First-principles data

SiH3(NMe2) adsorbed on a free monolayer of WS2, molecular adsorption, coverage 0.72 nm⁻² by r2SCAN+rVV10 -> shortest nonbonded H···S distance between adsorbate H and surface S 2.92 Å
Ta(NMe2)5 adsorbed on a free monolayer of MoS2, molecular adsorption, coverage 0.72 nm⁻² by r2SCAN+rVV10 -> shortest nonbonded H···S distance between adsorbate H and surface S 2.81 Å, largest change in tantalum-nitrogen bond length on adsorption -0.065 Å, largest change in carbon-nitrogen bond length on adsorption 0.010 Å